DFT results

Compound; Space group; Theory; Calculated band gap [eV]
Bi2O2Se; I4/mmm; DFT (PBE); 0.39
ScTaO4; Cmmm; DFT (PBEsol); 2.60